- ScAl [#221], vacancy-assisted Cr migration, on the Sc sublattice, in a pair with one Sc vacancy: r2SCAN (remark: not checked against measurements; the whole cell distorts, so it may depend on the cell's size; an upper bound; activation energies built on it missed their lab check) activation energy for migration in three dimensions 1.64 eV, E_saddle,max (solute hops) − E_min (solute–vacancy pair) 1.49 eV